r2SCAN meta-GGA gives Zr2GaBi3 (P-4m2, #115) an E_f of -0.4 eV atom⁻¹.